| Compound | Space group | System | Method | Remark | Magnetic moment [μB per atom] |
|---|---|---|---|---|---|
| TiCo₅ | F-43m | - | mTASK | doubtful | 1.29 |
| ScFe2Ga4 | I4/mmm | at 8 GPa | DFT (LDA) | - | 0.45 |